Computed values

1. clean Mo(110), reaction [C5H14NSi]* + TaCl5 → Cl* + [C5H14NSi]TaCl4* at a full inhibitor layer of (dimethylamino)trimethylsilane (bound by SiMe3(NMe2) → SiC5H14N* + ½ H2; 2.0 per nm²), slab cell with a surface area of 1.54 nm²: rev-vdW-DF2//r2SCAN+rVV10 (remark: not checked against measurements) reaction energy with the products still adsorbed, referenced to the separated reactants -2.64 eV
2. amorphous SiOCN with 11% H (modelled as Si40O40N18C10H14), reaction Si-N + H2O → Si-OH + H-N of one molecule with one Si-N bond, at one 1.68 Å bond picked for a low transition state, with the attacked Si bonded to 3 O and 1 N, and the leaving N to 1 H and 2 Si at angles of 118° and 125° to the bond: r2SCAN on r2SCAN+rVV10 geometries (remark: the same calculation in r2SCAN+rVV10 missed its lab check on reaction energies; the glass is a bond-switching model; the attacked bond doesn't fully break) reaction energy relative to the gas-phase molecule and the pristine glass (negative = exothermic) -0.87 eV
3. the reaction Ru(C2H5)* + O* → Ru(CH3CH)* + OH* on Ru(10-11): rev-vdW-DF2 (remark: this method puts whole depositions too far uphill) reaction energy with each species adsorbed separately 0.42 eV
4. model SiOCH: methylated a-SiO2, 2.8 Si-CH3 nm⁻², 1.4 OH nm⁻², reaction O-H* + Mo(C6H6)2 → O-Mo(C6H6)(C6H6·H)*, slab cell with a surface area of 1.45 nm²: r2SCAN+rVV10 (remark: not checked against measurements; a structure isn't fully relaxed; one patch of a glass that a learned potential made; the slab may have a lower form) reaction energy with the products still adsorbed, referenced to the separated reactants -0.50 eV
5. the reaction Cu(dmap)2* + H* → Cu(dmap)* + Hdmap* on Cu(111), Hdmap: 1-dimethylamino-2-propanol, dmap: 1-dimethylamino-2-propoxide: r2SCAN+rVV10//rev-vdW-DF2 (remark: this method puts whole depositions too far uphill) reaction energy with each species adsorbed separately -0.10 eV
6. loss of one F atom from adsorbed IrF6 to the Al/Ir-terminated IrAl(110) surface, leaving IrF5* and F*: r2SCAN+rVV10//rev-vdW-DF2 (remark: this method puts whole depositions too far uphill; the surface itself rearranges) reaction energy with each species adsorbed separately -1.87 eV
7. the reaction C2H5* → CH3CH* + H* on Al/Ni-terminated NiAl(110): r2SCAN+rVV10//rev-vdW-DF2 (remark: not checked against measurements) reaction energy with each species adsorbed separately 0.12 eV
8. bare (100) face of TiN, reaction SiMe3(NEt2) → SiMe3* + NEt2* (SiMe3(NEt2) = (diethylamino)trimethylsilane), slab cell with a surface area of 1.16 nm²: r2SCAN+rVV10 (remark: not checked against measurements) reaction energy from the separated reactants to the adsorbed products, with the surface annealed -0.37 eV